Computed values

- YCl in R$\bar{3}$m, 2D slab, 3L: LDA (VWN) density of states within about 0.2 eV of the Fermi level 1.561 states/eV per atom
- Zr$_{2}$Au in I4/mmm, (100) surface plane, 8.3 Å thick layer: PBE density of states within about 0.2 eV of the Fermi level 1.041 states/eV per atom
- In$_{5}$NAs$_{4}$ in R3m: PBE density of states within about 0.2 eV of the Fermi level 0.100 states/eV per atom
- SnPbGe$_{2}$ in P3m1: PBE+D3 density of states within about 0.2 eV of the Fermi level 0.099 states/eV per atom